{"formula": "Al₄Rh₃", "sg": "C2/m, No. 12", "xc": "BEEF-vdW", "volume [Å³ per atom]": 15}